DFT results

InPd2Hf (space group P4/mmm, no. 123), neutral Hf antisite on the Pd site, supercell of 32 atoms by DFT-PBEsol => mean density of states in a window of roughly ±0.4 eV centred on EF 0.554 states/eV per atom
Al3W (space group C2/m, no. 12), neutral Al monovacancy (site 1 of 6), supercell of 32 atoms by hybrid DFT (HSE06) => mean density of states in a window of roughly ±0.4 eV centred on EF 0.250 states/eV per atom
Cu4Ag5 (space group I4mm, no. 107), neutral Ag monovacancy (site 4 of 5), supercell of 36 atoms by DFT (r2SCAN) => mean density of states in a window of roughly ±0.4 eV centred on EF 0.285 states/eV per atom
ZnAg3Y4 (space group P4/mmm, no. 123) by AM05 => mean density of states in a window of roughly ±0.4 eV centred on EF 0.894 states/eV per atom
MoHfO4 (space group Cmmm, no. 65), neutral Mo monovacancy, supercell of 24 atoms by r²SCAN+D3(BJ)-ATM (remark: doubtful: the average over energy may be far from the value at the Fermi level itself, and can even change the other way) => mean density of states in a window of roughly ±0.4 eV centred on EF 0.138 states/eV per atom, degree of spin polarisation around EF 66.98 %
Li3Na5 (space group Im-3m, no. 229), Bi at the Na position (next to 8 Na), 1 of 20 replaced by HSE12s => mean density of states in a window of roughly ±0.4 eV centred on EF 0.398 states/eV per atom
Si2CGe (space group Pmc21), neutral Si vacancy (site 4 of 4), 32-atom cell by v2-sregTM => mean density of states in a window of roughly ±0.4 eV centred on EF 0.201 states/eV per atom
Zn4Sc3Si2 (space group P31m, no. 157), Ge at the Si position, 1 of 6 replaced by r²SCAN+SOC => mean density of states in a window of roughly ±0.4 eV centred on EF 0.350 states/eV per atom
Nb11Ta (space group Immm, no. 71) by DFT (r2SCAN) => mean density of states in a window of roughly ±0.4 eV centred on EF 1.378 states/eV per atom
PtTe2 (space group P-3m1, no. 164), Ge at the Pt position, 1 of 9 replaced by SOGGA11 (remark: doubtful: it relaxed to a cell whose proportions differ from the given one's by over 8%) => mean density of states in a window of roughly ±0.4 eV centred on EF 0.391 states/eV per atom
V2IrC (space group P63/mmc), neutral O interstitial, 32-atom cell by DFT-PBEsol => mean density of states in a window of roughly ±0.4 eV centred on EF 0.606 states/eV per atom
La2Mn3RhP4 (space group P-4m2) by hybrid DFT (HSE06) => mean density of states in a window of roughly ±0.4 eV centred on EF 0.520 states/eV per atom
ScIr2In (space group Fm-3m), Sn substituting for In, 1 in 8 by hybrid DFT (HSE06) => mean density of states in a window of roughly ±0.4 eV centred on EF 0.342 states/eV per atom
Ir4ZrMg3 (space group P4/mmm, no. 123), neutral Mg monovacancy (site 1 of 3), supercell of 32 atoms by DFT (r2SCAN) => mean density of states in a window of roughly ±0.4 eV centred on EF 0.454 states/eV per atom
Al2Ta3ZrC2 (space group P3m1, no. 156), neutral Zr monovacancy, supercell of 32 atoms by r²SCAN+SOC => mean density of states in a window of roughly ±0.4 eV centred on EF 0.305 states/eV per atom
W3NbTa2 (space group Cmmm, no. 65), neutral Nb antisite on the W site (next to 2 Nb and 6 Ta), supercell of 36 atoms by SCAN+rVV10 => mean density of states in a window of roughly ±0.4 eV centred on EF 0.739 states/eV per atom
Pt3SnZrSe10 (space group P3m1, no. 156) by optB88-vdW => mean density of states in a window of roughly ±0.4 eV centred on EF 0.177 states/eV per atom
Cr3Si-type PtTa3 by WC (remark: doubtful: the average over energy may be far from the value at the Fermi level itself, and can even change the other way) => mean density of states in a window of roughly ±0.4 eV centred on EF 0.996 states/eV per atom
BaPtBiO6 (space group P312) by hybrid DFT (HSE06) => mean density of states in a window of roughly ±0.4 eV centred on EF 0.572 states/eV per atom
ZnPd6Cr (space group Pmmm, no. 47), Pt at the Pd position (next to 2 Cr, 8 Pd and 2 Zn), 1 of 24 replaced by DFT (r2SCAN) => mean density of states in a window of roughly ±0.4 eV centred on EF 0.904 states/eV per atom, net μ_spin per cell 0.006 μ_B, maximum site-projected spin moment 3.444 μ_B
HgSn2MgSe4 (space group P2/m, no. 10) by DFT (r2SCAN) => mean density of states in a window of roughly ±0.4 eV centred on EF 0.205 states/eV per atom
Ti2Ag3Al3 (space group Pmmm) by DFT-PBEsol => mean density of states in a window of roughly ±0.4 eV centred on EF 0.707 states/eV per atom
Ga2Cu4ZrSc (space group P-6m2, no. 187), neutral Sc antisite on the Ga site, supercell of 32 atoms by hybrid DFT (HSE06) => mean density of states in a window of roughly ±0.4 eV centred on EF 0.341 states/eV per atom
YScAsSe (space group R3m), neutral Sc vacancy, 28-atom cell by DFT (r2SCAN) => mean density of states in a window of roughly ±0.4 eV centred on EF 0.425 states/eV per atom